DFT results

[r2SCAN+rVV10] BeCl4KNa [P2_1/m]: electron mass (at 12° from c) = 0.41 m_e, electron mass (at 12° from the normal to the bc plane) = 0.44 m_e, electron mass (along b) = 0.45 m_e
[r2SCAN+rVV10] Br3IZn2 [Pmm2]: electron mass (along b) = 0.28 m_e, electron mass (along a) = 0.30 m_e, electron mass (along c) = 0.33 m_e
[r2SCAN+rVV10] Ac2I2Si [R-3m]: electron mass (in the ab plane) = 0.31 m_e
[r2SCAN+rVV10] CeCsSe4Si [P2_12_12_1]: electron mass (along b) = 24 m_e
[DFT (r2SCAN)] AsKP2Zn4 [R-3m]: electron mass (in the ab plane) = 0.23 m_e, electron mass (along c) = 1.4 m_e
[DFT (r2SCAN)] CaEu2TeO6 [R-3]: electron mass (in the ab plane) = 0.61 m_e, electron mass (along c) = 0.53 m_e
[DFT (r2SCAN)] Sr3Rh2O9 [R-3c]: electron mass (in the ab plane) = 8.9 m_e, electron mass (along c) = 16 m_e
[r2SCAN+rVV10] Cl4Cs2I2Pt [I4/mmm]: electron mass (in the ab plane) = 1.9 m_e, electron mass (along c) = 0.024 m_e
[DFT (r2SCAN)] orthorhombic perovskite HfO3Sr [Pnma]: electron mass (along b) = 0.52 m_e, electron mass (along a) = 0.88 m_e, electron mass (along c) = 0.93 m_e
[r2SCAN+rVV10] CsSnSe3 [P-1]: electron mass (at 18° from c) = 0.30 m_e, electron mass (at 12° from a) = 0.97 m_e, electron mass (at 12° from the normal to the ac plane) = 1.7 m_e
[DFT (r2SCAN)] AgCaFSe [P4/nmm]: electron mass (in the ab plane) = 0.29 m_e, electron mass (along c) = 0.42 m_e
[r2SCAN+U] Co2Fe3O24P6W [R3]: electron mass (in the ab plane) = 28 m_e, electron mass (along c) = 17 m_e